MgBeO₂ (Pna2₁) by DFT-r2SCAN -> linear pressure coefficient of Eg 39.3 meV/GPa, calculated dE_g/d ln V -6.54 eV, calculated volume deformation potential of the minimum direct band gap -6.54 eV, bulk modulus B 166 GPa
CdTe (P6₃/m) by r2SCAN+rVV10 -> linear pressure coefficient of Eg 133 meV/GPa, calculated dE_g/d ln V -3.89 eV, calculated volume deformation potential of the minimum direct band gap -3.89 eV, bulk modulus B 29.3 GPa; vs measured: CdTe (F-43m): pressure slope of the gap = 80 meV/GPa; CdTe (cubic ZnS type, F-43m): bulk modulus = 42 GPa (mean cation polyhedral modulus, equals crystal's by symmetry)
Pr₃Si₂S₈I (C2/c) by DFT-r2SCAN (remark: 4f levels left out) -> linear pressure coefficient of Eg -7.5 meV/GPa, calculated dE_g/d ln V 0.38 eV, bulk modulus B 51.0 GPa
Na2Ni2B12O21 (C2/c) by r2SCAN+U -> linear pressure coefficient of Eg 104 meV/GPa, calculated dE_g/d ln V -6.36 eV, calculated volume deformation potential of the minimum direct band gap -6.36 eV, d ln M/d ln V -0.03, bulk modulus B 61.0 GPa
post-perovskite CaPtO₃ by DFT-r2SCAN -> linear pressure coefficient of Eg 11.2 meV/GPa, calculated dE_g/d ln V -1.89 eV, calculated volume deformation potential of the minimum direct band gap -1.81 eV, bulk modulus B 168 GPa
ZnSiF₆ (P3̄1c) by DFT-r2SCAN -> linear pressure coefficient of Eg 43.2 meV/GPa, calculated dE_g/d ln V -2.16 eV, calculated volume deformation potential of the minimum direct band gap -2.52 eV, bulk modulus B 50.0 GPa
InS (P6₃/mmc) by r2SCAN+rVV10 -> linear pressure coefficient of Eg -68.7 meV/GPa, calculated dE_g/d ln V 1.80 eV, calculated volume deformation potential of the minimum direct band gap 1.80 eV, bulk modulus B 26.2 GPa
YScWO₆ (P3̄1c) by DFT-r2SCAN -> linear pressure coefficient of Eg 13.4 meV/GPa, calculated dE_g/d ln V -1.99 eV, calculated volume deformation potential of the minimum direct band gap -2.09 eV, bulk modulus B 149 GPa
NaBaVF₆ (P312) by r2SCAN+U -> linear pressure coefficient of Eg -8.0 meV/GPa, calculated dE_g/d ln V 0.41 eV, calculated volume deformation potential of the minimum direct band gap 0.43 eV, d ln M/d ln V 0.02, bulk modulus B 51.7 GPa
CaSO₄·2H₂O gypsum by r2SCAN+rVV10 -> linear pressure coefficient of Eg 124 meV/GPa, calculated dE_g/d ln V -6.15 eV, calculated volume deformation potential of the minimum direct band gap -6.33 eV, bulk modulus B 49.7 GPa; vs measured: bulk modulus = 40 GPa (gypsum)
CaIn₂As₂ (P6₃/mmc) by r2SCAN+rVV10 -> linear pressure coefficient of Eg 102 meV/GPa, calculated dE_g/d ln V -5.66 eV, calculated volume deformation potential of the minimum direct band gap -5.66 eV, bulk modulus B 55.3 GPa
Ca₂ZnCrN₄ (Pmn2₁) by DFT-r2SCAN -> linear pressure coefficient of Eg 8.4 meV/GPa, calculated dE_g/d ln V -0.99 eV, calculated volume deformation potential of the minimum direct band gap -1.14 eV, bulk modulus B 119 GPa
Ag₄BiF₇ (C2/m) by r2SCAN+rVV10 -> linear pressure coefficient of Eg -20.7 meV/GPa, calculated dE_g/d ln V 0.80 eV, calculated volume deformation potential of the minimum direct band gap 1.69 eV, bulk modulus B 38.8 GPa
SrFeRuO₆ (P312) by r2SCAN+U -> linear pressure coefficient of Eg 10.8 meV/GPa, calculated dE_g/d ln V -1.06 eV, calculated volume deformation potential of the minimum direct band gap -1.05 eV, d ln M/d ln V 0.60, bulk modulus B 97.9 GPa
Li2ZnSnS4 (Pc) by DFT-r2SCAN -> linear pressure coefficient of Eg 36.8 meV/GPa, calculated dE_g/d ln V -1.54 eV, calculated volume deformation potential of the minimum direct band gap -1.54 eV, bulk modulus B 41.9 GPa
C₂₄H₃₈Br₂NiO₂P₂ (P1̄) by r2SCAN+rVV10 -> linear pressure coefficient of Eg 59.0 meV/GPa, calculated dE_g/d ln V -0.67 eV, calculated volume deformation potential of the minimum direct band gap -0.67 eV, bulk modulus B 11.4 GPa
C20H22Ag2F12O4S4 (P-1) by r2SCAN+rVV10 -> linear pressure coefficient of Eg -103 meV/GPa, calculated dE_g/d ln V 1.34 eV, calculated volume deformation potential of the minimum direct band gap 1.23 eV, bulk modulus B 13.0 GPa
KMoO(PO4)Cl (P4/nmm) by r2SCAN+U -> linear pressure coefficient of Eg 15.5 meV/GPa, calculated dE_g/d ln V -0.66 eV, calculated volume deformation potential of the minimum direct band gap -0.68 eV, d ln M/d ln V 0.08, bulk modulus B 42.4 GPa
Rb₄PbP₂Se₈ (Ibam) by r2SCAN+rVV10 -> linear pressure coefficient of Eg -16.8 meV/GPa, calculated dE_g/d ln V 0.36 eV, bulk modulus B 21.4 GPa
C₆H₄ClOTl (I4̄) by r2SCAN+rVV10 -> linear pressure coefficient of Eg -50.2 meV/GPa, calculated dE_g/d ln V 0.64 eV, calculated volume deformation potential of the minimum direct band gap -0.16 eV, bulk modulus B 12.7 GPa
Re₃S₄Br (P2₁/c) by DFT-r2SCAN -> linear pressure coefficient of Eg -40.2 meV/GPa, calculated dE_g/d ln V 0.60 eV, calculated volume deformation potential of the minimum direct band gap 0.47 eV, bulk modulus B 15.0 GPa
Ca₂SnSe₃ (Immm) by r2SCAN+rVV10 -> linear pressure coefficient of Eg -36.8 meV/GPa, calculated dE_g/d ln V 2.00 eV, calculated volume deformation potential of the minimum direct band gap 2.02 eV, bulk modulus B 54.2 GPa
VOF3 (P21/c) by r2SCAN+rVV10 -> linear pressure coefficient of Eg -40.8 meV/GPa, calculated dE_g/d ln V 0.86 eV, calculated volume deformation potential of the minimum direct band gap 1.41 eV, bulk modulus B 21.0 GPa
BaCoP₂O₇ (P1̄) by r2SCAN+U -> linear pressure coefficient of Eg -19.5 meV/GPa, calculated dE_g/d ln V 1.06 eV, calculated volume deformation potential of the minimum direct band gap 1.06 eV, d ln M/d ln V 0.02, bulk modulus B 54.2 GPa